r2SCAN+rVV10 gives Cs$_2$KAuF$_6$ (I4/mmm, tetragonal) a theoretical density of 5.11 g/cm^3, a decomposition energy (negative if stable) of 13 meV per atom and a cohesive energy of 3.52 eV/atom.
r2SCAN gives PbZnF$_6$ (R$\bar{3}$, rhombohedral) a theoretical density of 5.80 g/cm^3, a decomposition energy (negative if stable) of -32 meV per atom and a cohesive energy of 3.49 eV/atom.
r2SCAN gives GdPd$_3$B (Pm$\bar{3}$m, cubic) a theoretical density of 10.11 g/cm^3, a cohesive energy of 5.09 eV/atom and a Fermi-level density of states of 0.57 per eV per atom.
r2SCAN gives KBaTa$_2$S$_6$ (P$\bar{3}$m1, trigonal) a theoretical density of 4.98 g/cm^3, a cohesive energy of 5.21 eV/atom and a Fermi-level density of states of 0.03 per eV per atom.
r2SCAN+U+rVV10 gives NaMn$_2$O$_3$(OH) (P$\bar{1}$, triclinic) a theoretical density of 3.90 g/cm^3.
r2SCAN+rVV10 predicts that CsOsCl$_6$ (R$\bar{3}$, rhombohedral) has a theoretical density of 4.08 g/cm^3, a decomposition energy (negative if stable) of 8 meV per atom and a cohesive energy of 3.34 eV/atom.
r2SCAN gives NbFeB (I4$_1$/amd, tetragonal) a theoretical density of 7.63 g/cm^3, a decomposition energy (negative if stable) of 65 meV per atom, a cohesive energy of 6.26 eV/atom and a Fermi-level density of states of 0.34 per eV per atom.
r2SCAN+U gives Na$_5$Mn$_4$O$_{10}$ (P1, triclinic) a theoretical density of 4.12 g/cm^3.
PBE gives double perovskite Cs$_2$NaScBr$_6$ (Fm$\bar{3}$m, cubic) a theoretical density of 3.78 g/cm^3, a decomposition energy (negative if stable) of 0 meV per atom and a cohesive energy of 3.28 eV/atom.
r2SCAN+rVV10 gives La$_2$CdSb$_4$ (P$\bar{4}$m2, tetragonal) a theoretical density of 6.89 g/cm^3, a decomposition energy (negative if stable) of 15 meV per atom, a cohesive energy of 3.92 eV/atom and a Fermi-level density of states of 0.28 per eV per atom.
r2SCAN predicts that Sc(HF$_2$)F$_2$ (C2/m, monoclinic) has a theoretical density of 2.22 g/cm^3 and a cohesive energy of 5.01 eV/atom.
r2SCAN gives Lu$_5$Se$_4$ (R$\bar{3}$m, rhombohedral) a theoretical density of 9.40 g/cm^3, a decomposition energy (negative if stable) of 55 meV per atom, a cohesive energy of 5.08 eV/atom and a Fermi-level density of states of 0.48 per eV per atom.
r2SCAN+rVV10 predicts that PbCuI$_3$ (R$\bar{3}$, rhombohedral) has a theoretical density of 5.92 g/cm^3, a decomposition energy (negative if stable) of 42 meV per atom and a cohesive energy of 2.79 eV/atom.
r2SCAN predicts that GdZnSn (P3m1, trigonal) has a theoretical density of 7.92 g/cm^3, a decomposition energy (negative if stable) of 73 meV per atom, a cohesive energy of 3.51 eV/atom and a Fermi-level density of states of 0.39 per eV per atom.
PBE gives Mg$_2$Sb$_2$O$_5$ (C2/c, monoclinic) a theoretical density of 3.69 g/cm^3, a decomposition energy (negative if stable) of 80 meV per atom and a cohesive energy of 4.53 eV/atom.
r2SCAN gives BaHgZn (P6$_3$/mmc, hexagonal) (no spin) a theoretical density of 7.39 g/cm^3, a cohesive energy of 1.73 eV/atom and a Fermi-level density of states of 0.662 per eV per atom.